First-principles data

crystal & space group & functional & volume [Å3/atom] \\
\hline
hafnium zirconium tin arsenide (HfZrSn$_{2}$As$_{2}$) & P4mm, No. 99 & PBEsol & 21.0 \\